At the ωB97M-V//r²SCAN+rVV10 level, tetrakis(dimethylamido)zirconium adsorbed on a full inhibitor layer of bis(dimethylamino)dimethylsilane (bound by SiMe2(NMe2)2 + H* → SiC4H12N* + C2H7N; 2.1 per nm²), less one molecule per cell, on amorphous SiO2 with 4.1×10¹⁴ OH/cm² (lateral cell area: 1.45 nm²) (remark: not checked against measurements; one patch of a glass that a learned potential made; the reference layer relaxed to a lower form; the slab has a lower form) shows an adsorption energy for molecular (undissociated) adsorption, negative if favourable of -0.90 eV.